Computed values

With rev-vdW-DF2, we obtain for the band of the antisymmetric C-H stretch of CH3 bonded to C (12 modes per cell) at the reacting site after the step O-H* + Hf(OiPr)4 → O-Hf(OiPr)3* + iPrOH on SiO₂(101) (α-cristobalite, 4.9 single silanols/nm²) (A_cell = 1.6 nm²) (remark: the product may have lower forms) a mean bond distance of the stretching bonds of 1.102 Å.